DFT results

crystal, symmetry, case, theory, remark, result
amorphous InGaZnO4 of low density (5.53 g/cm³), -, "In atom (bonded to 4 O; to 5 O without the defect; 2.58 Å from the defect) at an O vacancy (charge 0; the missing O was bonded to 2 In and 1 Ga; nearest metals Ga at 1.2 Å, In at 1.8 Å, In at 2.6 Å, Ga at 3.3 Å and Zn at 3.6 Å)", r2SCAN, "such values missed their lab check, which had only other elements; a learned potential made the glass; the sign means little, as η is near 1", quadrupole coupling C_Q of ¹¹⁵In -154 MHz; field-gradient asymmetry η 1
amorphous SiO2 with 4.1 F per nm², -, "top Si atom (originally bonded to 3 O and 1 F) carrying 1 H (the surface has 1 F fewer), 1.45 nm² cell", r²SCAN+rVV10, one patch of a glass that a learned potential made, Bader charge of the Si atom 3.24 e; outward displacement of the Si atom 0.03 Å; length of the Si atom's shortest bond to the surface 1.62 Å; number of the Si atom's remaining bonds to the surface 3
clean (110) surface of molybdenum, -, "reaction MoOF4 → MoOF4* (between the inhibitors) at a full inhibitor layer of butanethiol (bound by BuSH → C4H9S* + ½ H2; 5.9 per nm²), less one molecule per cell,, surface cell area 1.54 nm²", rev-vdW-DF2//r²SCAN+rVV10, "not checked against measurements; the adsorbed precursor is ionized, so this holds only at about one per cell; the inhibitors move aside, over an unknown barrier; the top may be a constrained point on the way into the layer", activation barrier (from the adsorbed state) 0.29 eV
polar Pca2₁ phase of ZrO2 with 12.5 cat.% Sm and compensating vacancies on 3.12% of O sites, -, "zero stress, single Zr28Sm4O62 SQS, single domain, axis 1 ∥ long axis, axis 3 ∥ P (fluorite reference)", HSE06, not checked against measurements; a more distorted form of the stress-free polar phase is lower, elastic constant C44 71 GPa; elastic constant C55 60 GPa; elastic constant C66 93 GPa
bare TiN(100), -, "reaction SiH3(nBu) → SiH2(nBu)* + H* (SiH3(nBu) = butylsilane), 1.16 nm² cell", rev-vdW-DF2//r²SCAN+rVV10, r2SCAN+rVV10 missed its lab check on barriers, activation barrier (from the adsorbed state) 1.02 eV; transition-state energy (relative to the separated reactants) 0.10 eV
Ru, P63/mmc, "free-standing 2.99 nm thick (0001) film, 14 atomic layers, with 7.9 O atoms/nm² adsorbed in an ordered layer on the top face, 300 K, current along [1-100]", r2SCAN, not checked against measurements; a slightly lower magnetic state may exist, ballistic conductance per width 51.2 G₀/nm; ballistic conductance per cross-sectional area 1.33 ×10¹⁵ S/m²; ratio to the bulk's ballistic conductance per area 0.946; ratio to the bulk's conductivity (at the same constant relaxation time) 0.740; ratio to the clean film's ballistic conductance (along the same crystal direction) 0.903
amorphous In-Ga-O with In:Ga = 1:1, -, "O atom (bonded to 2 In and 1 Ga at 1.89 to 2.10 Å), pristine, quenched model 2", HSE06 on r²SCAN geometries, such values missed their lab check; a learned potential made the glass, quadrupole coupling C_Q of ¹⁷O 4.37 MHz
a-WO3 with 4.1 OH/nm² (W native oxide model), -, "reaction Hf(NMe2)4 → HfC8H24N4(H2)* (in which the surface's O-H bond parts, with what it took from the surface in brackets; Hf(NMe2)4 = tetrakis(dimethylamido)hafnium) at a full inhibitor layer of acetic acid (bound by AcOH + OH* → C2H3O2* + H2O; 3.4 per nm²), less one molecule per cell,, surface cell area 1.46 nm²", r²SCAN+rVV10, not checked against measurements; one patch of a glass that a learned potential made, transition-state energy (relative to the separated reactants) -0.92 eV; activation barrier (from the adsorbed state) 0.68 eV; reaction energy (from the separated reactants to the adsorbed products) -3.27 eV
InGaZnO4 (R3m) with Y on 25% of the Zn sites (3.1×10²¹ cm⁻³), -, "crystal with Ga and Zn in separate layers, periodic array of neutral dopants, at the undoped r2SCAN lattice, no spin-orbit coupling", HSE06 on r²SCAN geometries, not checked against measurements, Fermi level above the conduction band edge 2.054 eV
H2 adsorbed on Rh(111) precovered with 2.0 CH2CHCH2 per nm², -, 1.01 nm² cell, r²SCAN+rVV10//rev-vdW-DF2, the same calculation in rev-vdW-DF2 missed its lab check on clean surfaces; it may split as it lands; the slab's lower magnetic state isn't used, adsorption energy (negative if bound) -0.58 eV; change in adsorption energy from the clean surface (positive if weaker) 0.07 eV
periclase (MgO), -, "substitutional Cr on the Mg site, charge state +1, 3 unpaired electrons, free-carrier scattering neglected, defect concentration 1 × 10²⁰ cm⁻³", HSE06 (partly with r²SCAN force constants) + T-matrix and Boltzmann transport, the same calculation in r2SCAN missed its lab check on dopants that give free carriers; the defect's scattering is probably a little low; leaves out scattering by the defect's spin or reorientation, mean phonon-defect scattering rate (2 THz) 0.11 ns⁻¹; mean phonon-defect scattering rate (3 THz) 0.51 ns⁻¹; mean phonon-defect scattering rate (4 THz) 1.8 ns⁻¹; mean phonon-defect scattering rate (6 THz) 20 ns⁻¹; mean phonon-defect scattering rate (8 THz) 55 ns⁻¹; mean phonon-defect scattering rate (12 THz) 74 ns⁻¹
gas-phase reaction CH3CH2SH + cyclo[OSiH2OSiH2] → CH3CH2SSiH2OSiH2OH, -, second reactant: a molecular model of a siloxane ring of two Si; surface modeled: silica, ωB97X-D3(BJ), -, "activation entropy at 298 K and 1 bar (from separated reactants, singlet path) -161.1 J/(mol K); zero-point contribution to the activation enthalpy (from separated reactants, singlet path) -2.7 kJ/mol"
activated complex of the gas-phase reaction in which SiH4 silylates VOCl3 to yield VO(SiH3)Cl2 and HCl, -, on the singlet potential energy surface, ωB97X-D3(BJ), -, magnitude of the imaginary frequency 501 cm-1; V-H distance (additional bond between the two reactants) 1.96 Å; V-H Mayer bond order (additional bond between the two reactants) 0.17; Cl-Si distance (additional bond between the two reactants) 2.81 Å; Cl-Si Mayer bond order (additional bond between the two reactants) 0.16; total Hirshfeld charge on the first reactant's atoms -0.13 e
clean Si(100)-p(2×2) with buckled dimers, -, "S atom (bonded to H and C, and to Si of the surface) of intact adsorbed MeSH, 0.85 nm⁻² coverage", r²SCAN on r²SCAN+rVV10 geometries, "at best metastable, as a reacted form is lower", "Bader charge of S (ground state) -0.17 e; Bader charge of S (with the core hole, counting its charge) -0.21 e; adsorbate's gain of Bader electrons with the core hole (which overstates the charge transfer) 0.47"
"Mo(CO)6 on a (2×2)-O overlayer at fcc hollows on Ir(111), θ_O = 1/4 ML", -, molecularly adsorbed at 0.98 per nm², rev-vdW-DF2, "partly dissociated, with a bond stretched by over 18%; at best metastable, as a reacted form is lower in r2SCAN+rVV10; a bond of the surface opens", shortest bond from adsorbate C to surface Ir 1.81 Å
Al(acac)(CH3) adsorbed on Al-terminated θ-CuAl2(001) precovered with 10.9 O per nm², -, "1.46 nm² cell, acac: acetylacetonate", r²SCAN+rVV10//rev-vdW-DF2, the same calculation in rev-vdW-DF2 missed its lab check on clean surfaces; the surface itself rearranges; the layer rearranges into a lower form than its reference; the layer has a lower arrangement that the search missed; may include a further rebuilding of the surface; it binds differently on the clean surface, change in adsorption energy from the clean surface (positive if weaker) -0.09 eV